Computed values

DFT (PBE) gives a sheet of SnZn3S2Se2 an average nearest-neighbor distance of 2.453 Å, a distance between the outermost atomic planes of 3.178 Å, a lattice parameter a of 3.849 Å, a lattice parameter b of 7.472 Å and an average of the 3 shortest interatomic distances from the Zn site of 2.465 Å.
rev-vdW-DF2 predicts that MoSeTe (space group P$\bar{6}$m2, #187) (applied [11$\bar{2}$0]–[1$\bar{1}$00] shear of +1.8%) has an average nearest-neighbor distance of 2.635 Å, a shortest bond length from Mo to its first coordination sphere of 2.557 Å and a first-shell Mo bond distance (max.) of 2.724 Å.
DFT (PBEsol) gives O$_{3}$Pb$_{2}$ (space group P2$_{1}$/c, #14) (under uniaxial strain of +3.6% in the [100] direction, other dimensions fixed) an average nearest-neighbor distance of 2.194 Å, a shortest bond length from O to its first coordination sphere of 2.139 Å and a first-shell O bond distance (max.) of 2.466 Å.
DFT (PBEsol) gives ScCu2AlO4 (space group C2/m) (+4.5% shear strain between [010] and [100]) an average nearest-neighbor distance of 1.882 Å, a shortest bond length from Cu to its first coordination sphere of 1.846 Å and a first-shell Cu bond distance (max.) of 1.848 Å.
DFT (PBEsol) predicts that tetragonal BaO2 (space group I4/mmm) (+1.6% biaxial strain in the (100) plane, other dimensions held) has an average nearest-neighbor distance of 1.885 Å, a shortest bond length from O to its first coordination sphere of 1.483 Å and a first-shell O bond distance (max.) of 1.483 Å.
DFT (PBE) predicts that rock-salt NSc (in the HfN lattice) has an average nearest-neighbor distance of 2.274 Å and an average of the 6 shortest interatomic distances from the Sc site of 2.274 Å.
DFT (PBE) gives rutile O$_{2}$Sn (ε$_{biax}$ = +1.5% in the (001) plane, all other strains zero) an average nearest-neighbor distance of 2.101 Å, a shortest bond length from Sn to its first coordination sphere of 2.101 Å and a first-shell Sn bond distance (max.) of 2.131 Å.
DFT (PBEsol) gives Al$_{4}$Bi$_{2}$O$_{9}$ (space group Pbam, #55) (applied [001]–[010] shear of +6.75%) an average nearest-neighbor distance of 1.853 Å, a shortest bond length from O to its first coordination sphere of 1.747 Å and a first-shell O bond distance (max.) of 2.171 Å.